Formula	Symmetry	Case	Method	Average volume per atom [Å³ per atom]
ordered CdS0.5Se0.5	I41/amd, tetragonal	at a pressure of 2 GPa	DFT (r2SCAN)	21
ordered Hf0.5Ti0.5Ge2	Amm2, orthorhombic	-	AM05	17
Ag3Mg2BiO6	C2/m, monoclinic	-	DFT (r2SCAN)	14
YHfGa6	P4/mmm, tetragonal	-	DFT-LDA	17
Li2InGaSe4	I-4, tetragonal	-	r2SCAN+D3(BJ)-ATM	24
Ta6AgPd3	Amm2, orthorhombic	-	PET-OMAD-S (machine-learned potential)	17
ordered W0.75Mo0.25C	Cmm2, orthorhombic	-	DFT (PBEsol)	10
Ca2Zn2In	Immm, orthorhombic	-	hybrid DFT (HSE06)	25
TlInBi2S4	R-3m, rhombohedral	2/2 superlattice	r2SCANh	27
W4SiC2P	P-6m2, hexagonal	-	PET-OMAD-S (machine-learned potential)	13
Mg2BeZnSe4	I-42m, tetragonal	-	DFT (r2SCAN)	23
Mo3S3Se2Te	Cm	+0.75% biaxial strain in the (001) plane	HSE06+D3(BJ)	19